At the r²SCAN level, a neutral magnesium monovacancy (V_Mg) (site 1 of 3) in Mg3Cd2ZnSe6 (P3m1, No. 156) (48-atom cell, from the pure elements) shows a defect formation energy of 5.34 eV.